## isolated slab with 6 metal-atom layers built from bulk ferroelectric Pca21 Hf0.5Zr0.5O2 in the (010) orientation, polar axis: c, ordering: alternate Hf and Zr planes, adsorbate loading per face: 1 HCl per 27 Å²
LDA on r²SCAN+rVV10 geometries results
remark: not checked against measurements; sensitive to the arrangement of H
size of the vacuum-level shift from one face to the other: 0.00 eV

## isolated slab of 6 cation layers cleaved from bulk rutile TiO2 (P42/mnm) along the (100) plane, 2×2 surface unit cell, area 54 Å², NH3 adsorbed on both sides, 1 on each
PBEsol on r²SCAN+rVV10 geometries results
remark: not checked against measurements; sensitive to the arrangement of H
size of the vacuum-level shift from one face to the other: 0.01 eV

## t-HfO2 (112) slab in vacuum (P42/nmc, 8 cation layers), Miller indices referred to a 3.6 × 3.6 × 5.2 Å cell, 3 HCl adsorbed per 36 Å² surface cell on each side
PBEsol on r²SCAN+rVV10 geometries results
remark: not checked against measurements; it may have no barrier to the lower form; sensitive to the arrangement of H; only metastable
size of the vacuum-level shift from one face to the other: 0.00 eV

## a free-standing (100) film of 6 cation layers cut from polar orthorhombic (Pca21) ZrO2, polar axis c, with 1 HCl taken up on each face per 26 Å² cell
r²SCAN+rVV10 results
remark: not checked against measurements; sensitive to the arrangement of H
size of the vacuum-level shift from one face to the other: 0.00 eV
ionization energy shift with respect to the bare film (referenced to the bulk band edge, average of both faces): 0.66 eV